{"formula": "B₄N₃P", "sg": "Cm", "xc": "vdW-DF-C09", "directionally averaged hole effective mass (harmonic mean) [mₑ]": 0.324}
{"formula": "Sc₂InAlN₄", "sg": "P2/m", "xc": "GGA-PBEsol", "remark": "doubtful", "directionally averaged hole effective mass (harmonic mean) [mₑ]": 0.841}
{"formula": "HfTiSi₂C₄", "sg": "P3m1", "xc": "r²SCAN", "directionally averaged hole effective mass (harmonic mean) [mₑ]": 1.597}
{"formula": "RbTlIn₂Cl₄", "sg": "P2/m", "xc": "r²SCAN", "remark": "doubtful", "directionally averaged hole effective mass (harmonic mean) [mₑ]": 0.451}
{"formula": "Sc₃InYN₅", "sg": "Imm2", "xc": "r2SCAN+SOC", "directionally averaged hole effective mass (harmonic mean) [mₑ]": 0.464}
{"formula": "SrLiSb", "sg": "P-6m2", "xc": "GGA-PBEsol", "directionally averaged hole effective mass (harmonic mean) [mₑ]": 0.397, "modulus of rigidity (Hill average) [GPa]": 24.15, "isotropic Young's modulus in the Voigt–Reuss–Hill (VRH) scheme [GPa]": 58.66, "C11 [GPa]": 80.20, "C12 [GPa]": 19.60}
{"formula": "Au2WS4", "sg": "I-42m", "xc": "r²SCAN", "directionally averaged hole effective mass (harmonic mean) [mₑ]": 0.589}
{"formula": "HfSi₂C₃", "sg": "P3m1", "xc": "rev-vdW-DF2", "directionally averaged hole effective mass (harmonic mean) [mₑ]": 0.473}
{"formula": "PdO₂F₂", "sg": "P-1", "xc": "LDA+U", "directionally averaged hole effective mass (harmonic mean) [mₑ]": 3.256}
{"formula": "Mg2LaTaO6", "sg": "C2/m", "xc": "TM", "remark": "doubtful", "directionally averaged hole effective mass (harmonic mean) [mₑ]": 1.668}
{"formula": "CsRb₃Ca₄As₂Sb₂", "sg": "I4mm", "xc": "GGA-PBEsol", "remark": "doubtful", "directionally averaged hole effective mass (harmonic mean) [mₑ]": 3.453}
{"formula": "Rb₂AgTlI₄", "sg": "P2/m", "xc": "AK13", "remark": "doubtful", "directionally averaged hole effective mass (harmonic mean) [mₑ]": 2.381}
{"formula": "Mg₂CdZnS₄", "sg": "Cm", "xc": "GGA-PBEsol", "directionally averaged hole effective mass (harmonic mean) [mₑ]": 0.655, "modulus of rigidity (Hill average) [GPa]": 20.19, "isotropic Young's modulus in the Voigt–Reuss–Hill (VRH) scheme [GPa]": 54.68, "maximum zone-centre vibrational frequency of the computational cell [cm^-1]": 357.7, "Poisson's ratio from the Hill-averaged bulk and shear moduli": 0.354, "polycrystalline P-wave velocity [km/s]": 5.194}
{"formula": "lanthanum lutetium oxide (LaLuO₃)", "sg": "Pmn2₁", "xc": "r2SCAN+D3(BJ)-ATM", "directionally averaged hole effective mass (harmonic mean) [mₑ]": 3.345, "maximum zone-centre vibrational frequency of the computational cell [cm^-1]": 602.2}
{"formula": "Rb2AuInBr4", "sg": "P2/m", "xc": "r²SCAN", "directionally averaged hole effective mass (harmonic mean) [mₑ]": 1.203}
{"formula": "Ga₂AlBAs₄", "sg": "P-42m", "xc": "SCAN+rVV10", "directionally averaged hole effective mass (harmonic mean) [mₑ]": 0.181}
{"formula": "KLi₅F₆", "sg": "C2/m", "xc": "HSE", "remark": "doubtful", "directionally averaged hole effective mass (harmonic mean) [mₑ]": 4.065}
{"formula": "Cd3SbCl3", "sg": "Pm", "xc": "TASK", "directionally averaged hole effective mass (harmonic mean) [mₑ]": 0.321}
{"formula": "TaNb₂Se₆H₃", "sg": "Cm", "xc": "rev-vdW-DF2", "directionally averaged hole effective mass (harmonic mean) [mₑ]": 1.405, "mixing enthalpy with respect to R3m TaSe₂H and R3m NbSe₂H [meV/atom]": -0.686}
{"formula": "ScGe₂TaO₆", "sg": "Amm2", "xc": "MS1", "directionally averaged hole effective mass (harmonic mean) [mₑ]": 0.878}
{"formula": "Cs₂Pt₃Te₄", "sg": "Fmmm", "xc": "r²SCAN", "directionally averaged hole effective mass (harmonic mean) [mₑ]": 0.881}
{"formula": "Sr₂AsBr", "sg": "R-3m", "xc": "vdW-DF-cx", "directionally averaged hole effective mass (harmonic mean) [mₑ]": 0.562}
{"formula": "LaSeF", "sg": "P-6m2", "xc": "TASK", "directionally averaged hole effective mass (harmonic mean) [mₑ]": 0.634}
{"formula": "Y₂Cl₃I₃", "sg": "P-6", "xc": "r²SCAN", "remark": "doubtful: it relaxed to a cell whose proportions differ from the given one's by over 8%", "directionally averaged hole effective mass (harmonic mean) [mₑ]": 0.580, "C11 [GPa]": 4.24, "C12 [GPa]": 6.39, "C13 [GPa]": 11.91, "C33 [GPa]": 84.80}